Calculated properties

With spin-polarized r2SCAN+rVV10 on geometries relaxed without spin, we obtain for a short-circuited Pt(111)/wurtzite Al0.67Sc0.33N(0001)/Pt(111) capacitor (8 cation planes thick, ordered alloy with zigzag chains of the rarer cation, fcc Pt strained to fit the film, abrupt single-domain model, with Nb in place of the metal of the electrode's first plane at its top interface) (remark: not checked against measurements; an electrode reconstructed) an energy difference between the polarities (polarized up minus down) of 2.59 J/m².

Calculations on a shorted capacitor of polar (Pca21) Hf0.5Zr0.5O2 (001) between Ti-ended TiN(111) electrodes (8 cation planes thick, ordered alloy, rock-salt TiN strained to fit the film, abrupt single-domain model, polarization counted from cubic fluorite, with Zr in place of all the outermost cations at its top interface) with spin-polarized r2SCAN+rVV10 on geometries relaxed without spin (remark: not checked against measurements) yield an energy difference between the polarities (polarized up minus down) of 0.07 J/m².